Calculated properties

HISS run on NiAuBi3 [P21/m] finished: density of states within about 0.2 eV of the Fermi level = 0.349 states/eV per atom